Computed values

compound & symmetry & method & result \\
\hline
K$_{4}$ZnP$_{2}$ & R$\bar{3}$m, no. 166 & PBE+D3 & heat of formation -0.45 eV atom⁻¹ \\
Mg$_{6}$CdIn & P$\bar{6}$m2, no. 187 & r2SCAN meta-GGA & average DOS within approximately ±0.4 eV of the Fermi level 0.356 states/eV per atom; Mg$_{3}$Cd–Mg$_{3}$In mixing energy (P63/mmc endmembers as reference) 4.638 meV/atom \\